1. wurtzite AlN (space group P63mc), Ca on Al's site next to Ge on Al's site, charge 0, atom: Ca with 4 N at 2.18 to 2.24 Å, part of the defect: HSE06 ΔSCF on r²SCAN geometries (remark: such values missed their lab check, which had only other elements) Ca 2p core-level binding energy shift relative to substitutional Ca on the Al site in charge state -1 0.58 eV